At the PBE level, Al4ZnMgO8 (F-43m) (+3.6% biaxial strain in the (001) plane, other dimensions held) shows an E(ε) − E(0) of 29.03 meV atom⁻¹ and a mean in-plane normal stress in the tension-positive convention of 12.58 GPa. According to PET-OMat-S (machine-learned potential), YScSi2O7 (C2) (+1.5% biaxial strain in the (001) plane, other dimensions held) has an E(ε) − E(0) of 5.561 meV atom⁻¹ and a mean in-plane normal stress in the tension-positive convention of 4.636 GPa. At the PET-MAD-S 1.6 (machine-learned potential) level, V3B4 (Immm) (+1% biaxial strain in the (010) plane) shows an E(ε) − E(0) of 3.192 meV atom⁻¹ and a mean in-plane normal stress in the tension-positive convention of 6.029 GPa. According to SevenNet-0 (machine-learned potential), Ru2CaSrO6 (I-42m) (-1% uniaxial strain along [100]) has an E(ε) − E(0) of 0.418 meV atom⁻¹ and a longitudinal stress in uniaxial tension (+) or compression (−) of -1.089 GPa.